Calculated properties

| crystal | symmetry | system | functional | remark | result | measured |
|---|---|---|---|---|---|---|
| chalcopyrite CuGaSe2 | I-42d | (110) surface, 6.0 Å film | LDA | - | electron affinity 4.83 eV | CuGaSe2 (I-42d): electron affinity = 4 eV |
| HfZrGe2O8 | I-4 | neutral Ge vacancy (site 1 of 2), 24-atom cell | r²SCAN | - | net spin moment of the cell 4 μB; largest spin moment on one atom 0.758 μB | - |
| molybdenum phosphide(11-20) slab | P-6m2, No. 187 | film thickness 4.8 Å | optB88-vdW | doubtful | density of states within about 0.2 eV of the Fermi level 0.412 states/eV per atom | - |
| thortveitite-type scandium disilicate(110) slab | - | film thickness 10.2 Å | PBEsol | - | surface energy 0.96 J/m2 | - |
| V₃TiO₈ | Cm, No. 8 | - | PET-OMat-S (machine-learned potential) | - | volume 12.1 Å³/atom | - |
| ordered InP₀.₅Sb₀.₅ | R-3m, No. 166 | - | PBE | without LO-TO splitting | top optical phonon 165 cm-1 | - |
| InSc₂N₃(010) slab | Immm, No. 71 | film thickness 9.2 Å | HSE06 | - | ionization energy 4.53 eV | - |
| In2O3 | P21/m | - | PBEsol | - | energy of formation -1.57 eV/atom | In2O3 (Ia-3): formation enthalpy = -907.1 kJ/mol, or -1.88 eV/atom (298 K) |
| ordered GaTe₀.₅Se₀.₅ | P3m1, No. 156 | 2D slab, N = 3 layers | LDA | doubtful | electron affinity 4.06 eV | - |
| 3C-silicon carbide(110) slab | - | 6.2 Å slab, dangling bonds saturated with H | rVV10 | - | electron affinity 2.72 eV | - |
| SnSb2Te4 | R-3m | sheet, 2 layers | SCAN | - | ionization energy 4.74 eV | - |
| L10 ZnPt(110) slab | - | film thickness 6.1 Å | LDA | doubtful: it includes the strain energy of another functional's geometry | surface energy 2.31 J/m2 | - |
| MgZnO2 | R-3m | (11-20) surface, 4.5 Å film | PBEsol | - | surface energy 2.08 J/m2 | - |
| GeSi2O6 | C2 | neutral Ge vacancy, 36-atom cell | PBEsol | - | net spin moment of the cell 4 μB | - |
| Al₃InP₃As | Cm, No. 8 | - | GFN1-xTB (tight binding) | - | volume 22.6 Å³/atom | - |
| TiGeSi(001) slab | P2/c, No. 13 | film thickness 6.1 Å | LDA | doubtful: it includes the strain energy of another functional's geometry | surface energy 2.00 J/m2 | - |